Calculated properties

InGaZnO4 in a low-density amorphous state at 5.53 g/cm³, Zn atom (with a share of the trapped electrons; neighbours O at 1.93 and 1.97 Å; nearest metal Ga at 2.34 Å; 1.66 Å from the defect) at an O vacancy (charge 0; the missing O was bonded to 2 Ga and 3 Zn; nearest metals Zn at 1.7 Å, Ga at 1.7 Å, Ga at 2.3 Å, Zn at 2.4 Å and Zn at 2.5 Å) by HSE06 ΔSCF on r2SCAN geometries (remark: not checked against measurements; a learned potential made the glass) → core-level Zn 2p binding-energy shift (relative to its element's mean in the defect-free film) 0.52 eV